At the N12 level, AgPdPtZn (space group I4/mmm, no. 139) shows an electronic density of states near the Fermi level (within about 0.2 eV) of 0.310 states/eV per atom.